According to r2SCAN on r2SCAN+rVV10 geometries, a surface Rh atom (bonded to 9 Rh, and to Cl of the adsorbate; level with the adsorbate-free surface's top heavy atom; one of 3 alike) beside reacted HCl (split into Cl (on Rh) and H (on Rh)) on uncovered (111) face of rhodium (θ = 1.01 nm⁻²) (remark: other products may be lower) has a Bader charge of Rh (ground state) of 0.06 e and a Bader charge of Rh (with the core hole, counting its charge) of -0.06 e.